Simulation summary

Compound & Space group & System & Theory & Remark & Result \\
\hline
MnNi2Cu & I4/mmm & - & PBEsol & - & longitudinal speed of sound in a polycrystal 5.806 km/s; transverse speed of sound in a polycrystal 3.086 km/s; elastic Debye temperature 461.4 K \\
SbSeCl & #156 & sheet, 3L & rVV10 & doubtful & electron affinity 4.60 eV \\
Sc$_{3}$Rh$_{4}$Ga & #166 & Si dopant on a Ga site, 1 out of 4 & PBEsol & - & substitution energy -0.04 eV \\
Mn$_{2}$AlSi & #123 & - & PBEsol+DMFT & - & largest lasting moment of a d shell in the paramagnet 1.052 μB; largest instantaneous moment of a d shell 2.119 μB; mass enhancement of the quasiparticles 2.339 \\
Li$_{2}$CaI$_{4}$ & #12 & - & LDA & - & mean electronic relative permittivity 3.468; long-wavelength refractive index (mean over directions) 1.862 \\
Mg$_{2}$CoAl$_{3}$ & #194 & neutral vacancy on the Mg sublattice, 36-atom supercell, elemental reference states & MACE-MPA-0 (machine-learned potential) & - & formation energy 1.38 eV \\
Ba$_{2}$AgCu & #160 & - & HSE06 & - & density of states within about 0.4 eV of the Fermi level 0.636 states/eV per atom \\
L12 Fe3Ni & Pm-3m & (111) surface, 4.0 Å film & PBEsol & - & work function 4.96 eV \\